| compound | symmetry | system | method | remark | result |
|---|---|---|---|---|---|
| hydroxylated wurtzite ZnO(0001) surface with 5.6 OH per nm² in bridge sites | - | surface Zn atom (bonded to 3 O, and to N of the adsorbate; 1.1 Å below the adsorbate-free surface's top heavy atom; one of 2 alike) beside the adsorbed product of the step O-H* + ZrCp(NMe2)3 → O-Zr(C5H5)(NMe2)2* + HNMe2, adsorbate coverage of 0.92 per nm² | r2SCAN ΔSCF on r2SCAN+rVV10 geometries | its lab check passed, but had no case like this; the slab has an unscreened polarization field; the slab's own field lowers the top's lines by roughly 0.2 eV against the substrate's; the product may have lower forms | core-level Zn 2p3/2 binding-energy shift (relative to the substrate's own line) 0.04 eV; initial-state part of the Zn 2p3/2 shift (relative to the substrate's own line) 0.10 eV |
| AlN | - | Al-site Ag, total magnetization (μB): 2 for q = 0, 1 for q = -1 | HSE | such energies were too low in their lab check | vertical emission energy if radiative (electron capture at charge 0) 3.35 eV; vertical photoionization energy (electron release from charge -1) 4.37 eV; vertical emission energy if radiative (hole capture at charge -1) 1.22 eV; vertical photoionization energy (hole release from charge 0) 2.24 eV |
| the gas-phase protolysis TiF4 + CH3C(O)OH → Ti(CH3C(O)O)F3 + HF | - | - | PBE0-D3(BJ)//ωB97X-D3(BJ) | the same calculation in ωB97M-V missed its lab check on transition metals' reaction enthalpies | reaction enthalpy at 298 K 25.4 kJ/mol |
| 4H-SiC | P63mc | interstitial Mo, 4H polytype, charge +3, spin 3/2, about C3v symmetry | PBEsol on HSE06 geometries | the ground state is unsure | net spin on all the C atoms 1.23 electrons; net spin on all the Mo atoms 1.27 electrons; net spin on all the Si atoms 0.49 electrons |
| zinc and tungsten co-doped zinc blende GaN, 25 at.% Zn and 8.33 at.% W on the cation sublattice | - | zero external stress, random alloy modelled by one Ga₃₂Zn₁₂W₄N₄₈ SQS | r2SCAN+rVV10 | - | volume per cation site 23.37 Å³ |
| freestanding anatase (I41/amd) TiO₂ (101) slab with 6 cation layers | - | 2 Al_Ti and 1 V_O in a bare 2×1 cell of 39 Å², dopants in the first subsurface cation layer | one-shot HSE06 on r2SCAN+rVV10 orbitals and geometries | not checked against measurements | solution energy (taking up corundum and giving off rutile TiO2) 0.765 eV per Al |
| pre-reactive complex for gas-phase oxygen atom transfer, RuH₂(PF₃)₃ + N₂O -> RuH₂(O)(PF₃)₃ + N₂ | - | total electron spin 0 | ωB97X-D3(BJ) | - | N-O distance (bond that the reaction breaks) 1.18 Å; N-O Mayer bond order (bond that the reaction breaks) 1.87; Ru-O distance (bond that the reaction forms) 4.43 Å; Ru-O Mayer bond order (bond that the reaction forms) 0.00 |
| the gas-phase protolysis HfCl4 + HN(CH3)2 → Hf(N(CH3)2)Cl3 + HCl | - | - | ωB97X-D3(BJ) | - | Hf-N distance (new bond in the first product) 1.98 Å; Hf-N Mayer bond order (new bond in the first product) 1.20; Hirshfeld charge on the Hf in the first product 0.66 e; H-Cl distance (new bond in the second product) 1.28 Å; H-Cl Mayer bond order (new bond in the second product) 0.99 |